Simulation summary

formula & space group & theory & remark & magnetic moment [Bohr magnetons per atom] \\
\hline
zircon-type ScVO4 & I41/amd & DFT-HSE06 & - & 0.0 \\
potassium silver oxide KAgO & I4/mmm & r2SCAN+rVV10 & - & 0.0 \\
bismuth indium osmium selenide Bi$_{11}$In$_{20}$OsSe$_{48}$ & P1 & r2SCAN+rVV10 & the magnetic order is undecided & 0.0 \\
Ta-Ni compound Ta$_2$Ni$_7$ & C2/m & DFT-r2SCAN & - & 0.0 \\
Y-Cu-Ag compound Y$_2$Cu$_2$Ag & Cmmm & r2SCAN+rVV10 & - & 0.0 \\
Sc$_2$CSb & P6$_3$/mmc & DFT-r2SCAN & - & 0.0 \\
calcium zirconium oxide Ca$_2$Zr$_3$O$_8$ & C2/m & DFT-HSE06 & - & 0.0 \\
Cd$_3$(BO$_3$)(PO$_4$) & Pna2$_1$ & DFT-r2SCAN & - & 0.0 \\
Sr$_7$Ag$_8$Cr(AsO$_4$)$_8$ & P1 & DFT-HSE06 & the magnetic order is undecided & 0.1 \\
smithite (AgAsS$_2$) & C2/c & r2SCAN+rVV10 & - & 0.0 \\
NaCdAsO$_4$ & Pnma & DFT-r2SCAN & - & 0.0 \\
lanthanum platinum boride LaPt$_2$B & P6$_2$22 & DFT-r2SCAN & - & 0.0 \\